HSE predicts that a substitutional silicon impurity at the hafnium site adjacent to the oxygen self-interstitial (Si_Hf–O_i) in hafnium oxide (space group Pca2_1, #29) (charge +1, spin 1/2, about C1 symmetry, nucleus: Hf with 7 O at 2.02 to 2.26 Å, 3.11 Å from the atom with the most spin) (remark: the electron may be partly the host's own; the isotropic part lacks core polarization) has a principal ¹⁷⁷Hf hyperfine value (smallest in size) of 11.3 MHz, a principal ¹⁷⁷Hf hyperfine value (middle in size) of 11.4 MHz and a principal ¹⁷⁷Hf hyperfine value (largest in size) of 25.0 MHz.